Task: estimate the r2SCAN meta-GGA result for Hf on the vanadium site in D022 VAl₃ (1 out of 9).
Answer: unit-cell parameter a 3.765 angstrom, c-axis lattice parameter 8.315 angstrom, mean dopant-site bond length (CN = 12) 2.801 angstrom and volumetric strain based on volume per atom 2.019 %

Task: estimate the r2SCAN+rVV10 result for InGaNAs [Cm, monoclinic].
Answer: DOS near EF (about ±0.2 eV) 0.106 states/eV per atom